1. Cr8N [P42/mnm], (100) surface, 4.1 Å film: HSE12 D(E) averaged from about 0.2 eV below to about 0.2 eV above E_F 0.555 states/eV per atom
2. BaMgCu₂ [#166]: PBEsol formation energy from the elements -0.03 eV per atom
3. BaAlGaO4 [P63]: HSE06 (remark: doubtful: the cell and its end members may not have kept one structure) energy relative to the composition-weighted average of BaAl₂O₄ and BaGa₂O₄ in their P6322 forms 1.675 meV/atom
4. Nb₂CN [#187], neutral C-on-N antisite (C_N), simulation box of 32 atoms: r2SCAN average outward relaxation of the first-neighbor shell around the defect -0.013 Å, maximum host-atom displacement Δr_max 0.018 Å